Task: estimate the Boltzmann equation in r2SCAN result for CsTlSn2Te6 (space group P1) (temperature: 200).
Answer: mean lattice thermal conductivity at 200 K by the Boltzmann equation in r2SCAN 0.20 W/(m K), lattice thermal conductivity in its worst direction at 200 K by the Boltzmann equation in r2SCAN 0.17 W/(m K), ratio of the best direction's lattice thermal conductivity to the worst's at 200 K by the Boltzmann equation in r2SCAN 1.44, mean width of the phonons, as a share of their frequency, at 200 K by the Boltzmann equation in r2SCAN 4.9 % and share of the lattice thermal conductivity that is tunnelling between modes at 200 K by the Boltzmann equation in r2SCAN 28 %